melt-quenched amorphous (In2O3)0.419(HfO2)0.353(ZnO)0.176(Ga2O3)0.051 by r²SCAN with HSE06's shift (remark: a learned potential made the glass) => n at 633 nm 2.092